Simulation summary

hexagonal Mg15Mo4O21 (P6_3/mcm, No. 193)
functional: r²SCAN+U
highest magnetic moment on any atom: 1.69 μ_B
saturation magnetisation μ_0M_s: 0.00 T
ferromagnetic stabilization energy relative to the lowest competing magnetic order: -417 meV per magnetic atom

rhombohedral Ca2MnAl3 (01-15) (R-3m, No. 166)
functional: r2SCAN
specific surface energy: 1.14 J/m2

cubic Ti5VN8 (F-43m, No. 216)
functional: r2SCAN
modulus of rigidity (G): 112 GPa
elastic modulus (E): 291 GPa

monoclinic Bi2CuInO6 (P2/c, No. 13)
functional: r²SCAN+rVV10
theoretical density: 8.39 g cm⁻³
energy relative to the most stable decomposition products: 77 meV/atom
crystal binding energy relative to isolated atoms: 4.16 eV per atom

trigonal Mn2Fe2O5 (P3m1, No. 156)
functional: r²SCAN+U+rVV10
bulk modulus B: 109 GPa

monoclinic BiGaZrO5 (C2, No. 5), non-spin-polarized
functional: r²SCAN+rVV10
heat of formation: -2.51 eV per atom

cubic Ti2C (Pn-3m, No. 224)
functional: r2SCAN
modulus of rigidity (G): 11 GPa
elastic modulus (E): 32 GPa

monoclinic InAlBi2 (P2/m, No. 10), start: HSE06
functional: G0W0@HSE06 with spin-orbit coupling
energy margin of the topological classification (G0W0): 0.28 eV
signed inversion gap at the G0W0 level (negative when bands are inverted): -0.28 eV
lasting inversion energy E_inv at the G_0W_0 level: -0.28 eV

cubic YPtB (P2_13, No. 198)
functional: r2SCAN
cell volume per atom: 16.6 Å3/atom

orthorhombic ScIn3S6 (Pmm2, No. 25)
functional: r²SCAN+rVV10
cell volume per atom: 23.4 Å3/atom

trigonal SrMn3S4 (P3_121, No. 152)
functional: r2SCAN
calculated band gap E_g: 2.23 eV

orthorhombic Ni3Pt4 (Immm, No. 71)
functional: r2SCAN
cell volume per atom: 13.5 Å3/atom

monoclinic ZrMo2O7 (P2_1/c, No. 14), non-spin-polarized
functional: r²SCAN+rVV10
heat of formation: -2.52 eV per atom

monoclinic BaTi5Al3 (P2_1/c, No. 14)
functional: r2SCAN
highest magnetic moment on any atom: 0.52 μ_B
saturation magnetisation μ_0M_s: 0.01 T
abs((N_↑ − N_↓)/(N_↑ + N_↓)) at E_F: 0.00 %

orthorhombic Co3Ni4Pt (Pmmm, No. 47)
functional: r2SCAN
magnetic moment per atom: 1.17 μB/atom

trigonal ZnMo2O6 (P321, No. 150)
functional: r2SCAN
theoretical density: 6.07 g cm⁻³
energy relative to the most stable decomposition products: 83 meV/atom
crystal binding energy relative to isolated atoms: 5.25 eV per atom
electronic DOS g(E_F): 0.18 per eV per atom